DFT results

Ga2In4P3Sb3 (space group P1) was studied in LDA, where its D(E) averaged from about 0.4 eV below to about 0.4 eV above EF equals 0.082 states/eV per atom.
Within OFR2, kotulskite (PdTe) (space group P63/mmc) is found to have a D(E) averaged from about 0.4 eV below to about 0.4 eV above EF of 0.540 states/eV per atom.
Germanium at the indium position (Ge_In) in In2AuPt2La3Mg (space group Amm2) (1 in 8) was studied in PBEsol, where its D(E) averaged from about 0.4 eV below to about 0.4 eV above EF equals 0.621 states/eV per atom.
Within LDA, germanium at the gallium position (Ge_Ga) (site 4 of 4) in AlGa4AsSb4 (space group R3m) (25% Ge) is found to have a D(E) averaged from about 0.4 eV below to about 0.4 eV above EF of 0.204 states/eV per atom.
Within vdW-DF-cx, Y5Si3 (space group P63/mcm) is found to have a D(E) averaged from about 0.4 eV below to about 0.4 eV above EF of 0.660 states/eV per atom.
Oxygen at the nitrogen position (O_N) in In2La6N (space group Fm-3m) (1 in 4) was studied in r²SCAN, where its D(E) averaged from about 0.4 eV below to about 0.4 eV above EF equals 0.941 states/eV per atom.
Gold at the platinum position (Au_Pt) (next to 8 Pt and 4 Zn) in ZnPd2Pt5 (space group I4/mmm) (1 in 25) was studied in r2SCAN+SOC, where its D(E) averaged from about 0.4 eV below to about 0.4 eV above EF equals 0.943 states/eV per atom.
In4Au5Ni (space group P-1) was studied in HSE06, where its D(E) averaged from about 0.4 eV below to about 0.4 eV above EF equals 0.326 states/eV per atom.
Within r²SCAN, gallium at the silicon position (Ga_Si) in Ni4HfSi2 (space group P42/mnm) (1 in 8) is found to have a D(E) averaged from about 0.4 eV below to about 0.4 eV above EF of 0.723 states/eV per atom.
Niobium at the zirconium position (Nb_Zr) in Au4Ti3Zr (space group P4mm) (1 in 4) was studied in HSE06, where its D(E) averaged from about 0.4 eV below to about 0.4 eV above EF equals 0.384 states/eV per atom.
Within rev-vdW-DF2, Sn2PdZr6 (space group P31m) is found to have a D(E) averaged from about 0.4 eV below to about 0.4 eV above EF of 1.006 states/eV per atom.
Within r²SCAN, the neutral magnesium vacancy (V_Mg) (next to 12 Mg) in Mg14SiSb (space group P-6m2) (32-atom cell) is found to have a D(E) averaged from about 0.4 eV below to about 0.4 eV above EF of 0.363 states/eV per atom.
Ag12InSn2 (space group I4/m) was studied in LDA, where its D(E) averaged from about 0.4 eV below to about 0.4 eV above EF equals 0.271 states/eV per atom.
Within PBEsol, In2Ca4O (space group I41/amd) is found to have a D(E) averaged from about 0.4 eV below to about 0.4 eV above EF of 0.334 states/eV per atom.
Within PBEsol, the neutral zinc vacancy (V_Zn) in Al2ZnPt5 (space group Cmmm) (32-atom cell) is found to have a D(E) averaged from about 0.4 eV below to about 0.4 eV above EF of 0.341 states/eV per atom.
Indium at the silicon position (In_Si) in Hf3Si2 (space group P4/mbm) (1 in 12) was studied in HISS, where its D(E) averaged from about 0.4 eV below to about 0.4 eV above EF equals 0.482 states/eV per atom.
Within r²SCAN, BiFe2CaO6 (space group R3) is found to have a D(E) averaged from about 0.4 eV below to about 0.4 eV above EF of 0.195 states/eV per atom, a spin polarization around the Fermi energy of 26.01 % and a maximum atom-resolved spin moment of 3.740 μB.
Within r2SCAN+rVV10, iron at the tin position (Fe_Sn) (next to 6 Te) in SnZrS2Te2 (space group P3m1) (1 in 8) is found to have a D(E) averaged from about 0.4 eV below to about 0.4 eV above EF of 0.342 states/eV per atom, a spin polarization around the Fermi energy of -5.57 % and a maximum atom-resolved spin moment of 3.076 μB.
Within r2SCAN+SOC, tin at the silver position (Sn_Ag) in B11 AgTi (1 in 16) is found to have a D(E) averaged from about 0.4 eV below to about 0.4 eV above EF of 0.552 states/eV per atom.
Within PBEsol, a neutral Bi vacancy (5-fold site) in Ba2GeBi5 (space group I4mm) (32-atom cell) is found to have a D(E) averaged from about 0.4 eV below to about 0.4 eV above EF of 0.520 states/eV per atom.
Within TASK, L10 AuCu (space group P4/mmm) is found to have a D(E) averaged from about 0.4 eV below to about 0.4 eV above EF of 0.247 states/eV per atom.
Within GAM, neutral hydrogen in an interstitial position (H_i) in IrWNbO9 (space group P3) (36-atom cell) is found to have a D(E) averaged from about 0.4 eV below to about 0.4 eV above EF of 0.361 states/eV per atom.
V2Nb3N5 (space group Cm) was studied in AM05, where its D(E) averaged from about 0.4 eV below to about 0.4 eV above EF equals 0.220 states/eV per atom.
Gold at the magnesium position (Au_Mg) (site 3 of 3) in In4Mg9 (space group I4/m) (1 in 27) was studied in HSE12s, where its D(E) averaged from about 0.4 eV below to about 0.4 eV above EF equals 0.345 states/eV per atom.
Ag5InSn (space group P4/mmm) was studied in PBEsol, where its D(E) averaged from about 0.4 eV below to about 0.4 eV above EF equals 0.368 states/eV per atom.
Within HISS, Ga4Zn3Ca2Si (space group C222) is found to have a D(E) averaged from about 0.4 eV below to about 0.4 eV above EF of 0.188 states/eV per atom.
Within LDA, neutral antisite copper on the silver sublattice (Cu_Ag) (next to 6 Ag, 2 Al and 4 Cu) in Al2CuAg2 (space group Imm2) (35-atom cell) is found to have a D(E) averaged from about 0.4 eV below to about 0.4 eV above EF of 0.306 states/eV per atom.
Within AM05, a neutral C interstitial in Hf4ZrCN4 (space group I4mm) (50-atom cell) is found to have a D(E) averaged from about 0.4 eV below to about 0.4 eV above EF of 0.255 states/eV per atom.
Within PBEsol, molybdenum at the titanium position (Mo_Ti) in β′-Cu4Ti (1 in 6) (remark: doubtful: it relaxed to a cell whose proportions differ from the given one's by over 8%) is found to have a D(E) averaged from about 0.4 eV below to about 0.4 eV above EF of 0.602 states/eV per atom.
Sn4Cu2Ag7Ni3 (space group Pm) was studied in PBEsol, where its D(E) averaged from about 0.4 eV below to about 0.4 eV above EF equals 0.434 states/eV per atom.
Neutral antisite palladium on the indium sublattice (Pd_In) in InPd6Mn (space group P4/mmm) (32-atom cell) was studied in optB86b-vdW, where its D(E) averaged from about 0.4 eV below to about 0.4 eV above EF equals 0.964 states/eV per atom, its spin polarization around the Fermi energy equals 0.84 %, its total spin magnetic moment of the cell equals 18.3 μB and its maximum atom-resolved spin moment equals 3.850 μB.
Within r2SCAN+SOC, boron at the nitrogen position (B_N) (next to 1 Mo and 5 W) in MoW2ZrN2 (space group P4mm) (25% B) is found to have a D(E) averaged from about 0.4 eV below to about 0.4 eV above EF of 0.588 states/eV per atom.